First-principles data

GaGeO₃ [P-31m], -1.2% axial strain in the [11-20] direction; DFT-r2SCAN (remark: without LO-TO splitting); highest phonon wavenumber at q = 0 (without LO–TO splitting) 804 cm-1